Simulation summary

1. LaTaO4(100) surface [I-4m2], 8.0 Å thin film: GGA-PBEsol surface energy 0.47 J/m²
2. GaB2N2As(010) surface [Cm], 7.5 Å thin film: PBE+D3(BJ) (remark: doubtful: it includes the strain energy of another functional's geometry) surface energy 0.65 J/m²
3. Ni2TlS2(101) surface [I4/mmm], 10.7 Å thin film: DFT-LDA (remark: doubtful: it includes the strain energy of another functional's geometry) surface energy 0.63 J/m²
4. Co2AsI [P-6m2], (11-20) surface, 9.0 Å film: BLYP (remark: doubtful: it includes the strain energy of another functional's geometry) surface energy 0.03 J/m²
5. rock-salt YBi(001) surface, 15.8 Å thin film: WC (remark: doubtful: it includes the strain energy of another functional's geometry) surface energy 0.59 J/m²
6. rutile-type RhO2(100) surface, 6.7 Å thin film: GGA-PBEsol surface energy 1.76 J/m²
7. PbCdSeTe(11-20) surface [R3m], 6.5 Å thin film: SevenNet-0 (machine-learned potential) surface energy 0.21 J/m²
8. MgHgS2 [R3m], (11-20) surface, 8.1 Å film: PET-MAD-S 1.6 (machine-learned potential) surface energy 0.44 J/m²
9. brookite TiO2(010) surface, 13.9 Å thin film: r²SCAN (remark: doubtful: it includes the strain energy of another functional's geometry) surface energy 1.12 J/m² [experiment: TiO2 (brookite, Pbca): mean surface energy = 1 J/m² (calorimetry)]
10. AlPO4(001) surface [P21], 9.0 Å thin film: r²SCAN (remark: doubtful: it includes the strain energy of another functional's geometry) surface energy 1.03 J/m²
11. ordered WGe0.5Si1.5(010) surface [Amm2], 9.2 Å thin film: GGA-PBEsol (remark: doubtful: it includes the strain energy of another functional's geometry) surface energy 2.37 J/m²
12. tetragonal ZrOS [P4/nmm], (100) surface, 14.4 Å film: GGA-PBE surface energy 0.71 J/m²